DFT results

monoclinic Ga2S3 (space group Cc), -0.5% uniaxial strain parallel to [010]; r2SCAN; lowest optical phonon frequency at Γ (imaginary shown as negative) 73.60 1/cm
tetragonal Au5Cu (space group P4/mmm); r2SCAN; lowest optical phonon frequency at Γ (imaginary shown as negative) 34.20 1/cm
trigonal ordered SnS0.5Se0.5Te (space group P3m1); r2SCAN+rVV10 (remark: doubtful: it relaxed to a cell whose proportions differ from the given one's by over 8%); lowest optical phonon frequency at Γ (imaginary shown as negative) 24.49 1/cm
cubic Ba3PCl3 (space group Pm-3m); LDA; lowest optical phonon frequency at Γ (imaginary shown as negative) 40.53 1/cm
L10 VIr (space group P4/mmm); HISS+SOC; lowest optical phonon frequency at Γ (imaginary shown as negative) 181.4 1/cm
t-Se, +1% uniaxial strain parallel to [0001]; r2SCAN+D3(BJ); lowest optical phonon frequency at Γ (imaginary shown as negative) 106.9 1/cm; Tr(κL)/3 at room temperature 2.321 W m-1 K-1; phonon thermal conductivity perpendicular to the c-axis at room temperature 0.940 W m-1 K-1; κL,c(300 K) 5.084 W m-1 K-1; average lattice thermal conductivity of the isotopically pure crystal at room temperature 2.367 W m-1 K-1; vs experiment: unstrained Se (P3121): thermal conductivity 2 W/(m K) (298 K); unstrained Se (gray (trigonal), P3121): thermal conductivity 1.31 W/(m K) (in the basal plane, 298 K); unstrained Se (gray, P3121): thermal conductivity 4.52 W/(m K) (along c, 300 K)
rhombohedral ordered HgS0.6Se0.2Te0.2 (space group R3m); r2SCAN; lowest optical phonon frequency at Γ (imaginary shown as negative) 13.57 1/cm
orthorhombic MnAl (space group Cmcm); PBEsol; lowest optical phonon frequency at Γ (imaginary shown as negative) 69.37 1/cm
triclinic NaAgHgGeSSe3 (space group P1), +1% equibiaxial strain in (010); PBEsol; lowest optical phonon frequency at Γ (imaginary shown as negative) 25.27 1/cm
KNa2SbO4 (space group I-42m); r2SCAN; lowest optical phonon frequency at Γ (imaginary shown as negative) 116.3 1/cm; relative permittivity εr (electronic contribution, averaged over directions) 2.683; long-wavelength refractive index n∞ averaged over polarisation directions 1.638; Δn (ne − no) 0.013
trigonal Mg5ZnO6 (space group P-3m1), under 5 GPa pressure; PBEsol; lowest optical phonon frequency at Γ (imaginary shown as negative) 108.5 1/cm; Tr(κL)/3 at room temperature 18.48 W m-1 K-1; phonon thermal conductivity perpendicular to the c-axis at room temperature 22.47 W m-1 K-1; κL,c(300 K) 10.51 W m-1 K-1; average lattice thermal conductivity of the isotopically pure crystal at room temperature 19.82 W m-1 K-1
In4Co4BiSb3 (space group P-43m), +2% uniaxial strain along [110]; r2SCAN; lowest optical phonon frequency at Γ (imaginary shown as negative) 56.94 1/cm